Simulation summary

ωB97M-V//ωB97X-D3(BJ) gives bond cleavage in gaseous GaH2Cl⁻ yielding GaH2⁻ and a neutral Cl atom (remark: not checked against measurements) a 0 K dissociation energy of 4.07 eV.
CCSD(T)//ωB97X-D3(BJ) gives gaseous CF3OCF3 (name: bis(trifluoromethyl) ether) (remark: not checked against measurements) an adiabatic electron affinity (anion is a weakly bound complex of fragments) of 0.18 eV and a vertical detachment energy (VDE) of the anion as a loosely bound fragment complex of 5.27 eV.
r²SCAN+rVV10//rev-vdW-DF2 predicts that the (111) facet of nickel monosilicide [Pnma] (outer planes as cut: Ni/Si/Ni/Ni at depths of 0.0/0.2/1.0/1.2 Å, axes: 5.2 × 3.4 × 5.6 Å) (remark: not checked against measurements; the surface reconstructs far from this termination) has a surface formation energy (at mid-range chemical potentials) of 2.79 J m⁻².
r²SCAN+rVV10 predicts that the reaction O-GaEt2* + H2O + H2O → O-GaEt(OH)* + C2H6 + H2O (co-reactant's ligand exchange; following O-H* + GaEt3 → O-GaEt2* + C2H6; the grafted Ga is bonded to one O and one OH of the surface) on hydroxylated α-cristobalite SiO2(101) with 4.9 single silanols per nm² (slab model with a 1.63 nm² lateral cell) (remark: not checked against measurements) has a co-adsorption energy of both molecules before reaction, negative if bound of -1.53 eV, an overall reaction energy, from separated reactants to separated products of -0.69 eV, a reaction energy for the lowest-energy site found, between separated reactants and separated products of -1.19 eV, an energy of reaction from isolated reactants to adsorbed products, before any product desorbs of -1.17 eV and an energy change on desorption of both gaseous reaction products of 0.48 eV.
r2SCAN meta-GGA predicts that the Σ77 (645)[11-2] symmetric tilt grain boundary in bcc W has a distance from the centre of the largest interstitial void to the nearest atomic nucleus of 2.21 Å.
HSE06 hybrid DFT gives a calcium-for-indium substitution in bixbyite diindium trioxide (charge +1, spin 1, on the In site with 6 O at a mean 2.18 Å, about Ci symmetry, nucleus: In with 6 O at 2.11 to 2.24 Å, 2.23 Å from the atom with the most spin, mean of 2 alike) (remark: a lower, rearranged state exists; the isotropic part lacks core polarization) a smallest-magnitude principal value of the ¹¹⁵In hyperfine tensor of -32.8 MHz, an intermediate-magnitude principal value of the ¹¹⁵In hyperfine tensor of -33.8 MHz and an A(¹¹⁵In) principal value (largest in magnitude) of -37.4 MHz.
PBEsol ΔSCF on r²SCAN+rVV10 geometries predicts that a surface Mo atom (bonded to O and 10 Mo, and to O of the adsorbate; 1.0 Å below the adsorbate-free surface's top heavy atom) beside intact adsorbed AlMe2(OiPr) on Mo(110), with half a layer of O in threefold hollows (2×1) (coverage 0.89 per nm²) (remark: its lab check passed, but had no case like this; at best metastable, as a reacted form is lower) has a binding energy of the Mo 3d5/2 photoemission line (zero at the Fermi level, calibrated using one measured line) of 228.18 eV and a Mo 3d5/2 binding energy shift relative to the substrate peak of 0.28 eV.
LDA + Landauer transport predicts that the Σ9 (552)/(-1-12)[1-10] asymmetric tilt grain boundary in CsCl-type RuAl (remark: the same calculation in r2SCAN missed its lab check on pure metals' clean boundaries; its magnetic state is unsure) has a specific resistance of 1.26 fΩ m², a mean electron reflection probability for incidence from the (552) grain of 63.5 %, a mean electron reflection probability for incidence from the (-1-12) grain of 63.2 % and an area-normalised Landauer conductance, G/A of 0.5033 ×10¹⁵ S/m².
r2SCAN meta-GGA gives gold in an interstitial position in baddeleyite-type hafnium(IV) oxide (minimum-energy configuration at every charge state) (remark: not checked against measurements) a relaxation volume for q = +3, EF at the VBM of 14.2 Å^3, a relaxation volume in charge state +3 with the Fermi level at the conduction band minimum of 16.8 Å^3, a ∂E^f/∂ε_biax, (001) plane, tensile ε > 0, q = +3, EF = VBM of -258 meV/% and a strain derivative of the defect formation energy under uniaxial tension along [100], charge state +3, Fermi level at the VBM of -70 meV/%.
HSE06-D3(BJ)//r²SCAN+rVV10 predicts that the reaction H(g) + H* → H2(g) (abstraction by a radical) at a surface Si atom on hydrogen-terminated Si(111) surface (slab model with a 1.15 nm² lateral cell) (remark: not checked against measurements) has an overall reaction energy, from separated reactants to separated products of -1.10 eV, an energy of reaction from isolated reactants to adsorbed products, before any product desorbs of -1.15 eV and an energy needed to release the adsorbed product into the gas phase of 0.05 eV.
r²SCAN+rVV10 predicts that the reaction Si-O + HF → Si-F + H-O of one molecule with one Si-O bond in phosphosilicate glass with one P to eight Si (modelled as Si32P4O74) (lowest found in a search over such bonds) (remark: this method missed its lab check on reaction energies; the glass is a bond-switching model) has a product-state energy with the free molecule plus empty glass as the zero of energy (negative = more stable) of -1.00 eV.
r²SCAN ΔSCF on r²SCAN+rVV10 geometries gives an O atom (in C4H10AlO; bonded to C and Al, and to Ru of the surface) of reacted AlMe2(OiPr) (split into C4H10AlO (on Ru) and CH4 (with H from the slab, with no bond to the surface)) on Ru(0001) with 1 ML of H in fcc sites (surface coverage 0.99 nm⁻²) (remark: its lab check passed, but had no case like this; other products may be lower) a binding energy of the O 1s photoemission line (zero at the Fermi level, calibrated using one measured line) of 530.71 eV.
CCSD(T)//ωB97X-D3(BJ) gives gaseous Al(vinyl)3 (name: trivinylaluminium) (remark: not checked against measurements) a VIE of 10.00 eV, an IE_ad of 9.11 eV, an adiabatic electron affinity EA_ad of 0.27 eV and a vertical detachment energy of the anion of 0.85 eV.
HSE06-D3(BJ) on r²SCAN+rVV10 geometries gives one H2 molecule on free-standing graphene with a divacancy (remark: r2SCAN+rVV10 missed its lab check on the few such cases measured; the molecule can also react with the sheet) a physical adsorption energy (negative = energetically favorable) of -0.062 eV.
r²SCAN+rVV10 gives an M-phase (P21/c) ZrO2 (011) film with 8 layers of metal ions and vacuum on both sides (clean surface) (remark: not checked against measurements) a surface stress fxx (x along the 5.13 Å cell edge, tensile > 0) of -1.36 N/m, a surface stress perpendicular to the 5.13 Å cell edge (tensile positive) of 2.05 N/m and an absolute in-plane shear surface stress parallel to the 5.13 Å cell edge of 0.26 N/m.
HSE06 (relaxed in HSE06) predicts that interstitial O in amorphous In-Ga-Zn oxide (In:Ga:Zn = 2:1:1) (at a site where it rests at charge 0 as a peroxide ion, with O bonded to Ga at 2.01 Å, In at 2.18 Å, and O bonded to In at 2.20 Å, In at 2.21 Å, In at 2.60 Å) (remark: a learned potential made the glass; not checked against measurements, and a related check on crystals missed; the RPA puts such levels lower in energy; one site in one model) has a (0/-2) defect level below the bottom of the conduction band of 0.64 eV.
r2SCAN meta-GGA predicts that the O-site N dopant in low-density a-InGaZnO4 (5.53 g/cc) (averaged over sites, Fermi level at EC, chemical potentials from ½N2 and ½O2) (remark: a learned potential made the glass; not checked against measurements, and a related check on crystals missed) has a defect formation energy E^f[X^q] for q = +1 of 5.34 eV and a defect formation energy E^f[X^q] for q = -1 of 3.99 eV.
TASK on r²SCAN geometries predicts that SnO2 (space group P42/mnm) with 2.08% of the Sn atoms replaced by Mo (5.7×10²⁰ cm⁻³) (neutral dopants on a regular lattice, r2SCAN cell of the dopant-free crystal, SOC off) (remark: not checked against measurements) has a ΔE_VBM (doped minus undoped, host cores aligned) of 0.002 eV, a remaining spectral weight at the top of the valence band of 100 %, a projection of the VBM state onto Mo of 0.0 %, a valence band edge spin splitting (minority minus majority) of -0.001 eV, an EC(doped) − EC(undoped) with the host cores aligned of 0.072 eV and a retained spectral weight at the conduction band minimum (CBM) of 98 %.
r2SCAN meta-GGA gives interstitially incorporated La in amorphous Al2SiO5 (total charge +3, sample mean over the set of cells) (remark: not checked against measurements; a learned potential made the glass; a lower path may be missing) an activation barrier for moving 10 Å from the ground-state site of 4.23 eV.
CCSD(T)//PBE0-D3(BJ) predicts that the gas-phase reaction BBr2 → BBr + Br (remark: not checked against measurements) has a bond dissociation enthalpy, ΔH_298 of 257.7 kJ/mol.
r²SCAN with HSE06 band edges predicts that a germanium-for-niobium substitution in ζ-diniobium pentoxide (growth conditions chosen to minimise the dopant's formation energy, chemical potentials of -3.25 eV (Ge) and -7.36 eV (Nb) referenced to the elements) (remark: not checked against measurements) has a ΔEf(q = +1) with the Fermi energy at the VBM of 1.75 eV, a ΔEf(q = 0) with the Fermi energy at the VBM of 2.38 eV, a ΔEf(q = -1) with the Fermi energy at the VBM of 3.53 eV and a defect formation energy with EF halfway between the VBM and CBM of 1.50 eV.
HSE06 on r²SCAN geometries gives an In atom (with a share of the trapped electrons; neighbours O at 2.19, 2.20 and 2.21 Å; nearest metal Zn at 2.75 Å; 1.45 Å from the defect) at an O vacancy (charge 0; the missing O was bonded to 1 In, 1 Ga and 2 Zn; nearest metals In at 1.4 Å, Zn at 1.8 Å, Zn at 2.6 Å, Ga at 3.0 Å and Ga at 3.6 Å) in amorphous indium gallium zinc oxide with an atomic ratio of In:Ga:Zn = 3:1:2 (remark: such values missed their lab check, which had only other elements; a learned potential made the glass) a quadrupole coupling constant C_Q of ¹¹⁵In of -295 MHz and an EFG tensor asymmetry of 0.53.
r²SCAN+rVV10 with HSE06 band edges predicts that cobalt in an interstitial position in wurtzite cadmium(II) selenide [P63mc] (remark: a lower state may be missing; such peaks were too low in GaN) has an emission maximum assuming radiative electron capture by a center of charge +2 of 0.71 eV.
a collision-limit estimate on CCSD(T)//PBE0-D3(BJ) gives the gas-phase reaction GaH3(thf) → GaH3 + THF (thf: tetrahydrofuran) (remark: not checked against measurements) an upper limit of log10 k∞ (k∞ in s⁻¹) at 200 °C of 8.6, an upper limit of log10 k∞ (k∞ in s⁻¹) at 300 °C of 10.0 and an upper limit of log10 k∞ (k∞ in s⁻¹) at 400 °C of 11.0.